Computed values

With LDA, we obtain for paramontroseite vanadium dioxide [Pnma, no. 62] a density of states within about 0.4 eV of the Fermi level of 0.552 states/eV per atom, a spin polarisation near the Fermi level of 78.71 % and a largest spin moment on one atom of 0.980 μB.
With r²SCAN, we obtain for a neutral vacancy on the Cu sublattice (V_Cu) in Cu2Sc3CsTe6 [C2/m, no. 12] (36-atom supercell) a mean outward shift of the defect site's first shell of neighbours of -0.019 Å and a largest shift of a host atom of 0.162 Å.
With r²SCAN, we obtain for the (10-11) surface of Ag2CaS2 [P-3m1, no. 164] (9.5 Å thick) an electron affinity of 3.4 eV.
Calculations on the (101) surface of Cu3AgPd2 [P4/mmm, no. 123] (8.5 Å thick) with r²SCAN yield a surface energy of 1.7 J/m².
Calculations on In substituting for Nb in Sr2NbO4 [I4/mmm] (1 in 5) with r2SCAN+rVV10 yield a substitution energy of 1.9 eV.
Calculations on In3GaZn8La3 [P1, no. 1] (far configuration) with GGA-PBEsol yield a density of states within about 0.4 eV of the Fermi level of 0.428 states/eV per atom.
Calculations on a two-dimensional structure of Po2Bi2S [R-3m, no. 166] (number of layers: 1) with HSEsol yield an electron affinity of 4.3 eV.
With HSE, we obtain for a neutral Ag vacancy (next to 6 Ag and 6 Cu) in Ag6Cu5Al [Amm2] (36-atom cell, from the pure elements) (remark: doubtful: it includes the strain energy of another functional's geometry) a formation energy of 0.8 eV.
With HSE12, we obtain for Mg on the Ti site (Mg_Ti) (site 2 of 3) in Cu3Ti5 [P4/mmm, no. 123] (site fraction 1/20) a density of states within about 0.4 eV of the Fermi level of 0.532 states/eV per atom.
With r²SCAN, we obtain for C substituting for B in LaMn2BSi2 [P4/mmm] (1 in 4) (remark: doubtful: the cells may be in different spin or electronic states, so their differences needn't come from the stated change) a lattice constant a of 3.980 Å, a lattice constant c of 5.484 Å, a mean distance from the doped site to its 4 nearest neighbours of 1.927 Å and a change in volume per atom of -0.990 %.
With HSE, we obtain for the (100) surface of AlPdMg4 [I422, no. 97] (6.7 Å thick) a calculated band gap of 0.0 eV.
Calculations on neutral Cu in an interstitial position (Cu_i) in GaSnNaF6 [P312, no. 149] (27-atom supercell) with r2SCAN+rVV10 yield a net spin moment of the cell of 1 μB and a largest spin moment on one atom of 0.451 μB.